Computed values

HISS run on O_i in low-density a-InGaZnO4 (ρ = 4.75 g/cm³), site forming a peroxide O–O dimer in charge state 0, first O bound to In (2.17 Å) and In (2.25 Å), second to Zn (2.09 Å) and In (2.16 Å) (remark: a learned potential made the glass; not checked against measurements, and a related check on crystals missed; a single hole may be bound too weakly; one site in one model; includes a lasting rearrangement of the glass) finished: transition level below conduction band (0/-1) = 0.68 eV, transition level below conduction band (-1/-2) = 1.96 eV, transition level above valence band (0/-1) = 2.96 eV, transition level above valence band (-1/-2) = 1.69 eV
ωB97M-V//r²SCAN+rVV10 run on hydroxylated monoclinic ZrO2(-111) with 4.5 bridging OH nm⁻², H2O adsorbed on a full inhibitor layer of (dimethylamino)trimethylsilane (bound by SiMe3(NMe2) + H* → SiC3H9* + C2H7N; 3.0 per nm²), in-plane cell area 1.33 nm² (remark: r2SCAN+rVV10 missed its lab check on layers' densities and losses) finished: molecular adsorption energy (negative if bound) = -0.92 eV
ωB97M-V/SMD//B3LYP-D4 run on reaction of the OH⁻ anion with SiH(OH)2–GeH3 (model compound for SiGe) that cleaves the Si–Ge linkage in water, associative pathway, 3 additional explicit waters, etchant concentration 1 mol/L (remark: this method missed its lab check) finished: electronic energy of the product complex relative to the separated reactants = -171.8 kJ/mol
RPBE-D3(0) on r²SCAN+rVV10 geometries run on one HF molecule on free-standing monolayer h-BN with a ten-atom hole (two fused rings) whose 8 rim atoms each carry one H, the relaxed defect's two sides differ, and one is called the upper (remark: r2SCAN+rVV10 missed its lab check on the few such cases measured; partly strain, at r2SCAN+rVV10's lattice constant; only a gas that has settled in a well meets a barrier) finished: energy relative to the free gas (at the transition state for passing through) = -0.243 eV
transition-state theory on HSE06-D3(BJ)//r²SCAN+rVV10 run on amorphous Al2O3 surface with an OH density of 7.2 nm⁻², MoF6 adsorbed on a full inhibitor layer of (dimethylamino)trimethylsilane (bound by SiMe3(NMe2) + H* → SiC3H9* + C2H7N; 2.7 per nm²), surface cell area 1.11 nm², p = 10 Pa (remark: not checked against measurements; one patch of a glass that a learned potential made; the slab has a lower form; with estimated vibrations) finished: log10 of the equilibrium fractional coverage by the intact molecule, ignoring reactions (400 °C) = -8.5
HSE06 on r²SCAN geometries run on non-crystalline In-Ga oxide of metal composition In:Ga = 2:1, Ga atom (with a share of the trapped electrons; neighbours O at 1.86, 1.91 and 1.96 Å; nearest metal In at 3.05 Å; 1.78 Å from the defect) at an O vacancy (charge 0; the missing O was bonded to 1 In and 2 Ga; nearest metals In at 1.7 Å, Ga at 1.8 Å, Ga at 2.5 Å, Ga at 3.3 Å and In at 3.4 Å) (remark: such values missed their lab check; a learned potential made the glass; includes a lasting rearrangement of the glass) finished: quadrupole coupling C_Q of ⁷¹Ga = -13.2 MHz, field-gradient asymmetry η = 0.59
TASK on r²SCAN geometries run on Nb-doped In2O3 (Ia-3, 6.25% of In sites substituted, 1.9×10²¹ cm⁻³), r2SCAN cell dimensions of the dopant-free crystal, periodic neutral dopants on 6-coordinate sites with O ligands, local point group 2, spin-orbit effects excluded (remark: not checked against measurements; another form is close in energy, and other methods may prefer it) finished: mean energy of the second-lowest majority-spin Nb d level in the conduction band (above the valence band edge) = 4.62 eV, bottom of the second-lowest majority-spin Nb d level in the conduction band (above the valence band edge) = 4.57 eV, top of the second-lowest majority-spin Nb d level in the conduction band (above the valence band edge) = 4.72 eV, filling of the second-lowest majority-spin Nb d level in the conduction band = 0.0 %, share on Nb of the second-lowest majority-spin Nb d level in the conduction band = 70 %
r²SCAN on HSE06 geometries run on 4H-SiC in P63mc, interstitial Co, 4H polytype, charge 0, spin 1/2, about Cs symmetry, nucleus: C with 4 Si at 1.81 to 1.95 Å and 1 Co at 1.98 Å, 1.98 Å from the atom with the most spin (remark: this charge is never the stable one) finished: net spin on the atom (in its Voronoi cell) = 0.017 electrons
RPBE on rescaled r²SCAN geometries run on iridium in Fm-3m, cubic, unsupported 1.09-nm-thick nanosheet with (110) faces, made, 8-atomic-layer slab, ordered F adsorption on the top side at a coverage of 9.5 × 10¹⁴ atoms/cm², conduction along [1-10] at 300 K (remark: not checked against measurements; functionals differ widely on its moments) finished: ballistic conductance per width (Fermi level shifted by -0.2 eV) = 17.4 G₀/nm, ballistic conductance per width (Fermi level shifted by -0.1 eV) = 17.1 G₀/nm, ballistic conductance per width (Fermi level shifted by +0.1 eV) = 18.8 G₀/nm, ballistic conductance per width (Fermi level shifted by +0.2 eV) = 19.7 G₀/nm
r²SCAN-D4//ωB97X-D3(BJ) run on the gas-phase reaction HfCl4 + Si(NH2)3 → HfCl3 + SiCl(NH2)3, second reactant: a molecular model of a K centre, which is a threefold Si with an unpaired electron; surface modeled: silicon nitride (remark: not checked against measurements; the pair has a much lower bound form, so the molecule may stay on the site instead; strong spin-orbit coupling is left out) finished: reaction enthalpy at 298 K = 10.4 kJ/mol
r2SCAN meta-GGA run on alpha-quartz silica in P3221, trigonal, Cu at an interstitial site (Cu_i), net charge +1 e (remark: such values missed their lab check; the frozen core may make Si's shifts 10 to 20% too large) finished: initial-state Si 2p binding-energy shift from the perfect crystal (mean over 2 atoms 2.8 Å from the defect's centre, the lower in value of 2 sorts there) = 1.22 eV, initial-state Si 2p binding-energy shift from the perfect crystal (mean over 2 atoms 2.8 Å from the defect's centre, the higher in value of 2 sorts there) = 1.29 eV, initial-state Si 2p binding-energy shift from the perfect crystal (one atom 3.3 Å from the defect's centre) = 0.95 eV, initial-state Si 2p binding-energy shift from the perfect crystal (one atom 3.4 Å from the defect's centre) = 0.90 eV
r²SCAN on r²SCAN+rVV10 geometries run on hydroxylated monoclinic HfO2(-111) surface (2.3 terminal OH/nm², 2.3 bridging OH/nm²) finished: electronic dielectric constant (in the middle of a thin slab, along its normal) = 4.4
transition-state theory on HSE06-D3(BJ)//r²SCAN+rVV10 run on β-Si3N4(0001) with a mixed termination of Si-H at 6.0 nm⁻² and NH at 6.0 nm⁻², reaction Si-H* + HfCl4 → Si-Cl* + HfHCl3, surface cell area 1.50 nm², p = 10 Pa (remark: r2SCAN+rVV10 missed its lab check on sticking probabilities) finished: Arrhenius activation energy of the reaction from the adsorbed state (250 °C) = 1.54 eV, log10 of the rate constant of the reaction from the adsorbed state in s⁻¹ (250 °C) = -3.5, log10 of the reverse rate constant in s⁻¹ (250 °C) = 5.6, log10 of the reaction probability per collision (250 °C) = -12.3
r²SCAN+rVV10 run on Ru(0001) surface covered by disordered RuO2 with 3.8 OH/nm² (Ru native-oxide model), inhibitor layer of bis(dimethylamino)dimethylsilane (bound by SiMe2(NMe2)2 + H* → SiC4H12N* + C2H7N), in-plane cell area 1.57 nm² (remark: this method missed its lab check on layers' densities and losses; one patch of a glass that a learned potential made) finished: reaction energy per added molecule (from 0 to 0.6 per nm²) = -1.59 eV
transition-state theory on optB88-vdW//r²SCAN+rVV10 run on native oxide of molybdenum, modeled as amorphous MoO3 with 4.1 OH per nm², MoO2Cl2 adsorbed on a full inhibitor layer of butylphosphonic acid (bound by BuPO3H2 + OH* → PC4H10O3* + H2O; 3.4 per nm²), less one molecule per cell,, in-plane cell area 1.46 nm² (remark: not checked against measurements; one patch of a glass that a learned potential made; the reference layer relaxed to a lower form; with estimated vibrations) finished: log10 of the rate constant of molecular desorption in s⁻¹ (250 °C) = 10.7, log10 of the rate constant of molecular desorption in s⁻¹ (400 °C) = 12.4
PBEsol ΔSCF on r²SCAN geometries run on amorphous SiO2 between Ru(0001) electrodes with 1.1 more O per nm², O atom (bonded to 1 Si at 1.64 Å and 2 Ru at 2.17 to 2.24 Å; 1.7 Å into the amorphous SiO2 from the electrode's outer plane) in a stack (remark: atoms' shifts narrowly missed their lab check; one small model of the interface; the oxide's binding energies are probably too high) finished: core-level O 1s binding energy (from the Fermi level, calibrated to one measured line) = 530.67 eV
r²SCAN ΔSCF on HSE06 geometries run on monoclinic HfO2(001) on amorphous SiO2, O atom (bonded to 1 Si at 1.69 Å and 2 Hf at 2.06 to 2.15 Å; 1.9 Å from the defect's centre; 0.2 Å into the monoclinic HfO2 from the interface) at an O vacancy (charge 0; 0.2 Å into the monoclinic HfO2 from the interface) in a stack (remark: atoms' shifts narrowly missed their lab check; one small model of the interface) finished: core-level O 1s binding-energy shift (relative to the mean line inside the monoclinic HfO2 without the defect) = 0.49 eV
HSE06 on r²SCAN geometries run on amorphous 2:1:1 indium-gallium-zinc oxide, Ga atom (neighbours O at 1.86 and 1.88 Å; H at 1.78 Å; nearest metal Zn at 2.97 Å; 1.78 Å from the defect) with the most spin in its sphere at an O vacancy holding one H (charge 0; as H on metal; the missing O was bonded to 1 In, 1 Ga and 1 Zn; nearest metals Zn at 2.0 Å, Ga at 2.2 Å, In at 2.2 Å, Ga at 3.0 Å and Zn at 3.5 Å) (remark: a learned potential made the glass; the structure isn't a minimum in HSE06; it may ionize in a larger cell; this form is never the stable one in HSE06) finished: net s spin on the atom (in its PAW sphere) = 0.147 electrons, net p spin on the atom (in its PAW sphere) = 0.110 electrons, net d spin on the atom (in its PAW sphere) = 0.006 electrons
ωB97X-D3(BJ) run on gaseous SiH2ClCH2CHCH2 finished: dipole moment = 1.69 D
r²SCAN + Boltzmann transport with a constant relaxation time run on 211 MAX phase vanadium aluminum carbide, r2SCAN-relaxed structure (remark: this method missed its lab check on Hall coefficients for a constant mean free path; a component's sign depends on the scattering that is assumed; so anisotropic that a polycrystal's value can lie far from the mean) finished: ordinary weak-field Hall coefficient at 295 K (negative if electron-like) (field along a) = -2.41 ×10⁻¹⁰ m³/C, ordinary weak-field Hall coefficient at 295 K (negative if electron-like) (field along c) = 0.173 ×10⁻¹⁰ m³/C, ordinary weak-field Hall coefficient at 295 K (negative if electron-like) (averaged over directions) = -1.55 ×10⁻¹⁰ m³/C
r2SCAN meta-GGA run on amorphous 4:2:3 indium-gallium-zinc oxide, In atom (bonded to 6 O; 2.68 Å from the defect) at interstitial H (charge -1; as a hydroxyl; nearest metals Zn at 2.6 Å, In at 2.6 Å, In at 2.7 Å, Ga at 2.8 Å and Ga at 3.1 Å) (remark: such values missed their lab check, which had only other elements; a learned potential made the glass; it may ionize in a larger cell; metals trap two of the electrons, and in HSE06 such forms are almost never as stable as charge +1) finished: quadrupole coupling C_Q of ¹¹⁵In = 126 MHz, field-gradient asymmetry η = 0.78
LAK on r²SCAN geometries run on amorphous 4:1:1 indium-gallium-zinc oxide, O atom (bonded to 2 In and 1 Zn; 3.11 Å from the defect) at an O vacancy (charge +2; the missing O was bonded to 2 In and 2 Zn; nearest metals In at 2.0 Å, Zn at 2.4 Å, In at 2.7 Å, Zn at 2.8 Å and In at 3.4 Å) (remark: such values missed their lab check; a learned potential made the glass; includes a lasting rearrangement of the glass) finished: quadrupole coupling C_Q of ¹⁷O = 6.39 MHz
PBEsol on HSE06 geometries run on silicon, substitutional S (SSi), charge +1, spin 1/2, about C3v symmetry, nucleus: Si with 3 Si at 2.35 Å and 1 S at 2.45 Å, with the most spin, mean of 3 alike finished: net spin on the atom (in its Voronoi cell) = 0.097 electrons
HISS run on interstitial hydrogen near the interface between amorphous HfO2 and the underlying amorphous InGaZn4O7, 0.7 Å deep in amorphous HfO2 measured from interface 2, site bonded to 1 O for charge +1 and to 1 In + 1 Zn for charge -1, Fermi level at the VBM of amorphous InGaZn4O7, H2 molecules as reservoir (remark: one site in one model; its depth differs with its charge; not checked against measurements) finished: formation energy (charge -1) = 3.95 eV